Computed values

Within HSE06 ΔSCF on r2SCAN+rVV10 geometries, a surface Hf atom (bonded to 6 O, and to O of the adsorbate; 2.0 Å below the adsorbate-free surface's top heavy atom; one of 2 alike) beside intact adsorbed Hf(OMe)4 on (-111)-oriented monoclinic HfO2 after surface hydroxylation (2.3 × 10¹⁴ terminal and 2.3 × 10¹⁴ bridging OH groups/cm²) (coverage 0.76 per nm²) (remark: its lab check passed, but had no case like this; a bond of the surface opens; less sure for a transition metal in a compound) is found to have a ΔEB(Hf 4f7/2) relative to the substrate line of 0.07 eV.